Calculated properties

- tetragonal strontium copper borate (space group No. 121): r2SCAN+U net spin moment 0.0 μB/atom